Computed values

formula  functional  theoretical band gap [eV]  experimental value
rhombohedral perovskite CsGeI3  HSE06  1.41  band gap 1.6 eV